Crystal, Space group, Case, Theory, Remark, Result
Ti2Ga5, P4/mbm, "(100) surface, 13.6 Å film", r2SCAN meta-GGA, -, N(E) within ~0.2 eV of E_F 0.737 states/eV per atom
IrRh4Al5, P4/mmm, "V_Rh× (site 1 of 2), 40-atom supercell, referenced to the pure elements", DFT (PBEsol), -, formation enthalpy 2.25 eV
CdSnS2, P4/mmm, "neutral S-on-Sn antisite, 32-atom cell, from the pure elements", r2SCAN meta-GGA, doubtful: it includes the strain energy of another functional's geometry, formation enthalpy 2.07 eV
YbAl2Ge2, P-3m1, -, r2SCAN meta-GGA, -, ρ_calc 5.947 g/cm³; average distance from each atom to its closest neighbor 2.620 angstrom; shortest interatomic distance 2.529 angstrom
FePt2Ni, P4mm, "Zn_Fe, 1 out of 8", DFT (PBEsol), -, energy of substitution -0.41 eV
NiAu2CuSn2, Immm, -, SCAN+rVV10, doubtful: it includes the strain energy of another functional's geometry, E_form -0.13 eV atom⁻¹
Tl5BiSe4, C2/m, "(0 1 0)-oriented surface, 8.6 Å slab", optB88-vdW, -, EA 3.59 eV
SrRh4Ga6, P-6m2, "V_Ga× (5-fold site), periodic cell with 33 atoms", r2SCAN meta-GGA, -, N(E) within ~0.4 eV of E_F 0.427 states/eV per atom
Zr5SSe9, Cm, -, r²SCAN+D3(BJ), doubtful, electron effective mass 0.54 m_0
Hf3TiS3Se5, Pm, "free-standing 2D crystal, 1-layer", rVV10, -, ionization potential 5.73 eV
W2SeTe3, P21/m, "free-standing 2D crystal, 2 monolayers", rev-vdW-DF2, -, calculated E_g 0.95 eV
Hg4ZnSe2Te3, R3m, "(11-20)-oriented surface, 8.9 Å slab", HSE06 hybrid DFT, -, ionization potential 5.56 eV
Sc2CrC2, C2/m, "(0 0 1)-oriented surface, 5.5 Å slab", r2SCAN meta-GGA, -, calculated E_g 0.00 eV
IrPtPd2Ge4, Pm, -, DFT (PBEsol), -, compression modulus 167 GPa
Ba5Bi2O2, C2/m, "(0 1 0)-oriented surface, 8.3 Å slab", HISS, -, calculated lowest direct band-gap energy E_dir 0.219 eV
LaCr4Se8, R-3m, "neutral H interstitial, 26-atom cell", DFT (PBEsol), -, maximum host-atom displacement 0.124 angstrom